Simulation summary

Crystal & Case & Functional & Remark & log10 of the forward reaction rate per site in s⁻¹ at unit coverages and 200 °C & log10 of the forward reaction rate per site in s⁻¹ at unit coverages and 300 °C & log10 of the forward reaction rate per site in s⁻¹ at unit coverages and 400 °C & log10 of the backward rate constant in site⁻¹ s⁻¹ at 300 °C and unit coverages \\
\hline
reaction Ru(tmm)* + O* → Ru(CH2C(CH)CH2)* + OH* on Ru(10-11) & tmm: trimethylenemethane & harmonic transition-state theory on optB88-vdW//rev-vdW-DF2 & the same calculation in rev-vdW-DF2 missed its lab check on barriers & -0.9 & 1.5 & 3.2 & 4.5 \\
CH3CH2OH_ads + N(CH3)2_ads → HN(CH3)2_ads + CH3CH2O_ads over Mo(110) & - & harmonic transition-state theory on optB88-vdW//rev-vdW-DF2 & the same calculation in rev-vdW-DF2 missed its lab check on barriers & 8.2 & 8.9 & 9.5 & 1.6 \\